ScPtPdIn in No. 216 by r2SCAN meta-GGA => enthalpy of formation -0.99 eV/atom
PdNiGa2 in No. 123 by MS-PBEl (remark: doubtful: it includes the strain energy of another functional's geometry) => enthalpy of formation -0.51 eV/atom
Pd3Sn2S2 in No. 166 by HSE06 hybrid DFT => enthalpy of formation -0.52 eV/atom
AlZrZnSn in No. 47 by BLYP (remark: doubtful: it includes the strain energy of another functional's geometry) => enthalpy of formation -0.16 eV/atom
L12 CrNi3 in Pm-3m by GGA-PBEsol => enthalpy of formation 0.00 eV/atom
stannite Ag2CdGeSe4 in No. 121 by DFT-LDA (remark: doubtful: it includes the strain energy of another functional's geometry) => enthalpy of formation -0.21 eV/atom
Rb3AuI2 in No. 71 by SG4 => enthalpy of formation -1.01 eV/atom
Ba2ZnIn3 in No. 8 by PET-MAD-S 1.6 (machine-learned potential) => enthalpy of formation -0.57 eV/atom
FeNi4 in No. 87 by GGA-PBEsol => enthalpy of formation -0.04 eV/atom
Ba2PdCu in No. 160 by optPBE-vdW => enthalpy of formation -0.38 eV/atom
Cd2Mg2STeSe2 in Amm2 by PET-MAD-S 1.6 (machine-learned potential) => enthalpy of formation -1.05 eV/atom
Ti3Ni3InGa2 in Amm2 by DFT-LDA (remark: doubtful: it includes the strain energy of another functional's geometry) => enthalpy of formation -0.51 eV/atom
MnCu2Ga in No. 225 by DFT-LDA => enthalpy of formation 0.06 eV/atom
KScSSe in No. 156 by PET-OMat-S (machine-learned potential) => enthalpy of formation -1.58 eV/atom
GaSb4P2As3 in I-4m2 by DFT-LDA => enthalpy of formation 0.23 eV/atom
LaInZnSn in No. 47 by PET-OMAD-S (machine-learned potential) => enthalpy of formation -0.46 eV/atom